{"formula": "TiRu", "sg": "Pm3̄m", "case": "vacancy-assisted silver migration, Ti sublattice, paired with V_Ti, rich limits at the elemental references or the onset of spontaneous vacancy formation, other compounds not considered", "xc": "RPBE on r²SCAN geometries", "remark": "the same calculation in r2SCAN missed its lab check; may not be converged with the cell's size; an upper bound; diffusion in real samples may be far faster", "activation energy of diffusion with equilibrium vacancies, Ru-rich [eV]": 4.62, "activation energy of diffusion with equilibrium vacancies, Ti-rich [eV]": 6.10}
{"formula": "wurtzite GaN", "sg": "P6₃mc", "case": "In_Ga-Si_Ga pair, charge state +1, C1 symmetry", "xc": "r2SCAN", "⟨d(Si–N)⟩ over 4 N neighbors of the defect Si [Å]": 1.775, "total spin magnetic moment [μ_B]": 0}
{"formula": "single Sn adatom at a close-packed step of fcc Co(100)", "xc": "r²SCAN+rVV10", "energy at the lower step edge relative to the terrace [eV]": -0.652}
{"formula": "monoclinic (P21/c) HfO2 with Gd on 6.25% of the cation sites and compensating vacancies on 1.56% of the O sites", "case": "clamped to the polar phase's (111) plane at +1% biaxial strain, in its own lowest orientation, one quasi-random Hf30Gd2O63 cell", "xc": "PBEsol", "remark": "not checked against measurements; the monoclinic phase is strongly distorted", "energy referenced to the polar Pca21 film [meV per formula unit]": 42.0}
{"formula": "an O vacancy with added S near the interface of amorphous HfO2 on amorphous InGa3Zn2O8", "case": "0.7 Å into the amorphous InGa3Zn2O8 from interface 1", "xc": "TASK", "remark": "one site in one model; includes a wider rearrangement of the stack; an unsure charge correction; the same calculation in HSE06 missed its lab check", "+6/0 CTL referenced to the VBM of amorphous InGa₃Zn₂O₈ [eV]": 1.68}
{"formula": "diffusion of the pair of substitutional B and a vacancy on Si sites along the (114)[1-10] symmetric tilt grain boundary in C11b WSi2", "xc": "r2SCAN", "remark": "not checked against measurements", "point-defect segregation energy from bulk WSi₂ (negative if exothermic) [eV]": -2.97}
{"formula": "free-standing wurtzite (P6_3mc) ZnO(101̄0) slab with 6 cation layers", "case": "(2×1) surface supercell, unpassivated, 1 Ga_Zn + 1 N_O per 34 Å², dopants in the subsurface (second) cation layer", "xc": "PBEsol on r²SCAN+rVV10 geometries", "remark": "the same calculation in r2SCAN+rVV10 missed its lab check", "Ga segregation energy from the middle of the slab, negative values favourable [eV per Ga]": -0.099}
{"formula": "monoclinic (P21/c) ZrO₂ with La on 6.25% and Sc on 6.25% of cation sites and compensating vacancies on 3.12% of O sites", "case": "zero stress, one Zr₂₈La₂Sc₂O₆₂ special quasirandom structure (SQS)", "xc": "HSE06", "remark": "not checked against measurements", "shortest lattice parameter of the pseudocubic cell [Å]": 5.186, "bpc (apc ≤ bpc ≤ cpc) [Å]": 5.219, "longest pseudocubic lattice constant [Å]": 5.322}
{"formula": "VSi₂", "sg": "P6₂22", "case": "Bᵢ, B incorporated from B₂H₆ with loss of H₂, at its preferred site coordinated to 4 Si and 4 V", "xc": "PBEsol on rescaled r²SCAN geometries", "remark": "not checked against measurements", "solution energy without ZPE correction [eV]": 1.39, "heat of solution with the ZPE correction calculated in r2SCAN [eV]": 1.08}
{"formula": "amorphous indium titanium oxide (In:Ti = 5:1 in atomic ratio) with interstitial hydrogen", "case": "site-averaged value", "xc": "HSE06 (relaxed in HSE06) + transition-state theory with r²SCAN prefactors", "remark": "a learned potential made the glass; not checked against measurements; leaves out hops that are too fast for the theory, which lowers the mean", "log10 k_hop(100 °C) in s⁻¹, minimum-Ea H⁺ transfer to a neighbouring O, defect charge +1": 3.5, "log10 k_hop(250 °C) in s⁻¹, minimum-Ea H⁺ transfer to a neighbouring O, defect charge +1": 6.3, "log10 k_hop(400 °C) in s⁻¹, minimum-Ea H⁺ transfer to a neighbouring O, defect charge +1": 7.9}
{"formula": "fragmentation of surface-bound Al(CH₃)₃ into surface-bound Al(CH₃)₂ and CH₃ on RhAl(110) with Al/Rh termination and a pre-existing Rh adlayer of 15.8 atoms nm⁻²", "case": "A = 1.01 nm²", "xc": "rev-vdW-DF2", "remark": "this method puts whole depositions too far uphill; a bond is so stretched that an adsorbate may be little more than its pieces; an adsorbed state may be short-lived; it may split as it lands", "ΔE_rxn (species adsorbed separately) [eV]": -0.12}
{"formula": "V_O near the amorphous-Al₂O₃/ZnO(112̄0) interface", "case": "d = 2.3 Å from interface 2 into a-Al₂O₃, local coordination 3 × Al", "xc": "HSE06", "remark": "one site in one model", "integrated spin density in charge state 0 [μ_B]": 0.00, "closest Al–Al distance across the vacancy at charge 0 [Å]": 3.32}
{"formula": "tausonite (TiSrO₃)", "case": "Re_Ti", "xc": "DD-RSH-CAM", "remark": "this charge state isn't settled", "distance between Re and its nearest neighbor O in the +3 charge state [Å]": 1.85, "rhenium displacement from the lattice site in the +3 charge state [Å]": 0.00, "distance between Re and its nearest neighbor O in the +2 charge state [Å]": 1.83, "rhenium displacement from the lattice site in the +2 charge state [Å]": 0.00, "distance between Re and its nearest neighbor O in the +1 charge state [Å]": 1.92, "rhenium displacement from the lattice site in the +1 charge state [Å]": 0.00}
{"formula": "Ti solute at the fcc Al Σ3 (111)[11̄0] STGB (coherent twin)", "case": "solute coverage of 1.21 nm⁻²", "xc": "RPBE", "remark": "the same calculation in r2SCAN missed its lab check; the solute's site lies off the boundary plane", "most negative segregation energy among the sites, from the most stable site in bulk Al (negative = attractive) [eV]": -0.04}
{"formula": "AlTiN₂", "sg": "I4₁/amd", "case": "interstitial helium (Heᵢ) diffusion, along [001], the fastest diffusion direction", "xc": "r²SCAN + harmonic transition-state theory", "remark": "not checked against measurements; most of the impurity would be trapped at vacancies, so a measured diffusivity would be lower", "log10 diffusivity (m²/s, T = 100 °C)": -9.9, "log10 diffusivity (m²/s, T = 400 °C)": -8.5, "log10 diffusivity (m²/s, T = 800 °C)": -7.8, "diffusion activation energy Q (from the slope of the Arrhenius plot at 400 °C) [eV]": 0.24, "base-10 logarithm of the Arrhenius prefactor for diffusion in m²/s at 400 °C": -6.7}
{"formula": "(001) face of monoclinic HfO₂, reconstructed while bare and then modified by replacing O with 2 Br at 2.8 per nm²", "case": "recoil ejection of Br from the surface, Br knocked outward at 0° to the surface normal, no atom higher, 1 Br-Hf bond to the substrate, 1.06 nm² supercell at 0 K", "xc": "r²SCAN molecular dynamics", "remark": "not checked against measurements; the fragment may still share charge with the slab where its flight was stopped", "estimated residual outward kinetic energy of Br after escape, for a recoil energy of 5.589 eV [eV]": 0.01}
{"formula": "AlN", "sg": "P6₃mc", "case": "cobalt on the aluminum sublattice at a threading mixed dislocation with b = 1/3⟨11-23⟩, 1/3⟨11-23⟩ dislocation on (11̄00), line parallel to [0001], energetically preferred core among those found, defect–defect distance along the line 10.0 Å", "xc": "r2SCAN", "remark": "this method missed its lab check in Si; may not be converged with the cell's size", "defect–dislocation interaction energy at defect charge q = -1, with attraction counted as positive [eV]": 1.38, "defect–dislocation interaction energy at defect charge q = +1, with attraction counted as positive [eV]": 2.30, "defect–dislocation interaction energy at defect charge q = 0, with attraction counted as positive [eV]": 1.82, "defect–dislocation interaction energy at defect charge q = -2, with attraction counted as positive [eV]": 3.14}
{"formula": "alpha-quartz SiO₂", "case": "Mg_Si-Kᵢ pair, ground-state structure at each charge state q", "xc": "HSE06", "remark": "depends on the cell's size; not checked against measurements", "shift of the defect formation energy on -1.5% hydrostatic volume change, q = -1, Fermi level pinned at the valence band maximum [meV]": 172, "shift of the defect formation energy on +1.5% hydrostatic volume change, q = -1, Fermi level pinned at the valence band maximum [meV]": -157, "E_form(ε_biax = -2%) − E_form(ε_biax = 0), (001) plane, q = -1, EF = EV [meV]": 508, "E_form(ε_biax = +2%) − E_form(ε_biax = 0), (001) plane, q = -1, EF = EV [meV]": -416, "E_form(ε = -1%) − E_form(ε = 0), uniaxial σ ∥ [100], q = -1, EF = EV, lowest-energy orientation [meV]": 44, "E_form(ε = +1%) − E_form(ε = 0), uniaxial σ ∥ [100], q = -1, EF = EV, lowest-energy orientation [meV]": -167}
{"formula": "MgO", "sg": "Fm3̄m", "case": "B_Mg-N_O pair, charge +1, spin 1/2, about Cs symmetry, nucleus: Mg with 5 O at 1.99 to 2.18 Å, 1 N at 2.23 Å and 1 B at 2.46 Å, 2.23 Å from the atom with the most spin, mean of 2 alike", "xc": "r²SCAN on HSE06 geometries", "remark": "this charge is never the stable one", "CQ(²⁵Mg) [MHz]": 2.01, "net spin within the atom's Voronoi cell [electrons]": 0.009}
{"formula": "Si(100)-(2×1), with one H on each dimer atom", "case": "reaction Si-H* + La(iPrCp)3 → Si-La(iPrCp)2* + iPrCpH (ligand exchange on a hydrogen-ended surface), 1.18 nm² cell", "xc": "HSE06-D3(BJ)//r²SCAN+rVV10", "remark": "not checked against measurements", "reactant adsorption energy (negative if bound) [eV]": -1.18, "net energy change from isolated reactants to isolated products [eV]": 0.36, "reaction energy ΔE at the best site sampled, with reactants and products at infinite separation [eV]": 0.22, "ΔE (separated reactants → adsorbed products, before desorption) [eV]": -0.15, "E_des of the gas-phase product [eV]": 0.51}
{"formula": "amorphous In-Zn oxide (In:Zn = 2:1)", "case": "O atom (bonded to 4 In at 2.17 to 2.23 Å), defect-free, quenched sample 3", "xc": "r²SCAN with semicore states", "remark": "such values missed their lab check; a learned potential made the glass; the sign means little, as η is near 1", "¹⁷O QCC (C_Q) [MHz]": 2.25}
{"formula": "gas-phase protolysis Pt(CH3)3Cp + HCOOH → Pt(HCOO)(CH3)3 + CpH", "xc": "transition-state theory with Eckart tunneling on r²SCAN-D4//ωB97X-D3(BJ)", "remark": "the same calculation in ωB97M-V missed its lab check on rates; part of the path wasn't followed, so the barrier may be higher", "log₁₀ of the second-order rate constant (cm³ molecule⁻¹ s⁻¹) in the infinite-pressure limit at 100 °C": -20.9, "log₁₀ of the second-order rate constant (cm³ molecule⁻¹ s⁻¹) in the infinite-pressure limit at 200 °C": -19.7, "log₁₀ of the second-order rate constant (cm³ molecule⁻¹ s⁻¹) in the infinite-pressure limit at 300 °C": -18.9, "log₁₀ of the second-order rate constant (cm³ molecule⁻¹ s⁻¹) in the infinite-pressure limit at 400 °C": -18.3}
{"formula": "gaseous Ir(OAc)3", "case": "name: tris(acetato)iridium", "xc": "G0W0@ωB97X-D3(BJ)//ωB97X-D3(BJ)", "remark": "not checked against measurements", "vertical ionization energy from occupied level 7 (counted from the HOMO, degenerate levels as one) [eV]": 12.6, "vertical ionization energy from occupied level 8 (counted from the HOMO, degenerate levels as one) [eV]": 13.2, "vertical ionization energy from occupied level 9 (counted from the HOMO, degenerate levels as one) [eV]": 13.9, "vertical ionization energy from occupied level 10 (counted from the HOMO, degenerate levels as one) [eV]": 14.3, "vertical ionization energy from occupied level 11 (counted from the HOMO, degenerate levels as one) [eV]": 14.7, "vertical ionization energy from occupied level 12 (counted from the HOMO, degenerate levels as one) [eV]": 16.0}
{"formula": "forward reaction of the aqueous equilibrium Si(OH)₃(N(CH₃)(SiH₃)) + H₂O ⇌ SiH₃(NHCH₃) + Si(OH)₄", "case": "solutes in molecular (undissociated) form, 1 M in pure water, implicit solvation only", "xc": "DLPNO-CCSD(T)/CBS//B3LYP-D4 plus ωB97M-V/SMD solvation", "remark": "checked against only a few measurements", "ΔG at 25 °C [kJ/mol]": -43.3}
{"formula": "amorphous Al₂O₃ with 7.2 F atoms/nm²", "case": "surface Al atom (bonded to F and 3 O; 1.6 Å below the adsorbate-free surface's top heavy atom) beside intact adsorbed AlMe2(OiPr), adsorption density 0.90 nm⁻²", "xc": "HSE06 ΔSCF on r²SCAN+rVV10 geometries", "remark": "its lab check passed, but had no case like this; one small patch, and a learned potential made the glass; the surface is metastable, as it has a lower form; its calibration, in a metal, may not carry over; a bond of the surface opens", "EB(Al 2p3/2) (adsorbate-free surface E_vac = 0, calibrated to one experimental line) [eV]": 81.09}
{"formula": "a-In–Ga–Zn–O with cation ratio In:Ga:Zn = 1:2:1", "case": "O atom (bonded to 2 In and 1 Zn; to 3 In and 1 Zn without the defect; 2.49 Å from the defect) at an O vacancy (charge +2; the missing O was bonded to 1 In, 2 Ga and 1 Zn; nearest metals In at 2.2 Å, Ga at 2.3 Å, Ga at 2.3 Å, Zn at 2.4 Å and Ga at 3.2 Å)", "xc": "r2SCAN", "remark": "not checked against measurements; a learned potential made the glass; includes a lasting rearrangement of the glass; without the cell's charged background, about 0.2 eV higher per unit of positive charge; with the core hole its sign may differ", "initial-state contribution to the O 1s binding energy shift from the average over O atoms in the defect-free film [eV]": -0.07, "initial-state chemical shift of the O 1s XPS binding energy from the same atom's defect-free value [eV]": 0.02}
{"formula": "O-site F dopant in amorphous InGaZnO (In/Ga/Zn = 2/3/1)", "case": "site-averaged value", "xc": "HSE06 (relaxed in HSE06)", "remark": "a learned potential made the glass; not checked against measurements; a lower hop is often missed; one hop doesn't show how mobile it is", "minimum single-hop activation energy for F migration, q = +1 [eV]": 1.57}
{"formula": "a-Ga-Zn-O (cation ratio Ga:Zn = 1:2)", "case": "O atom (bonded to 4 Zn; 3.78 Å from the defect) at interstitial H (charge +1; as a hydroxyl; nearest metals Zn at 2.2 Å, Ga at 2.5 Å, Zn at 2.5 Å, Zn at 2.9 Å and Ga at 3.0 Å)", "xc": "HSE06 on r²SCAN geometries", "remark": "such values missed their lab check; a learned potential made the glass", "¹⁷O QCC (C_Q) [MHz]": 2.78}
{"formula": "second transition state in the aqueous cleavage of the W-N bond of WO2(OH)-NHWO2OH (a cluster model of the oxidised surface of a nitride of W) by HF2⁻", "case": "3 further explicit waters, etchant at 1 mol/L, a path on which the metal first binds the new group; at this point: W-N breaks", "xc": "B3LYP-D4/C-PCM", "length of the W–N bond to the leaving group [Å]": 3.218, "magnitude of the imaginary vibrational frequency [cm⁻¹]": 61}
{"formula": "a-In-Zn-O (cation ratio In:Zn = 1:5)", "case": "O atom (bonded to 1 In and 3 Zn; 3.50 Å from the defect) at an O vacancy holding one H (charge +1; as H on metal; the missing O was bonded to 1 In and 3 Zn; nearest metals Zn at 2.1 Å, Zn at 2.2 Å, Zn at 2.4 Å, In at 2.4 Å and Zn at 3.1 Å)", "xc": "r2SCAN", "remark": "such values missed their lab check; a learned potential made the glass", "¹⁷O QCC (C_Q) [MHz]": 2.16, "ηQ": 0.72}
{"formula": "bixbyite Y₂O₃", "case": "N_O-Si_Y pair, ground-state structure at each charge state q", "xc": "r2SCAN", "remark": "the supercell may bias an open shell's anisotropy; not checked against measurements", "(dE_f/dε_∥)_min over orientations, (001) biaxial strain, tension positive, q = +1, EF = E_VBM [meV/%]": 75, "upper bound over defect orientations of the formation energy change per unit tensile biaxial strain in the (001) plane, charge +1, Fermi level at VBM [meV/%]": 135, "dE_f/dε for uniaxial stress ∥ [110] (ε > 0 in tension, q = +1, EF = E_VBM, min. over orientations) [meV/%]": 10, "max. dE_f/dε over orientations (uniaxial stress ∥ [110], tensile ε > 0, q = +1, EF = E_VBM) [meV/%]": 70}
{"formula": "Al₃Ti", "sg": "I4/mmm", "case": "He bound to the Ti vacancy, He coordinated by 12 Al", "xc": "r2SCAN", "Bader charge on He [e]": -0.12, "V_Bader(He) [Å³]": 6.2}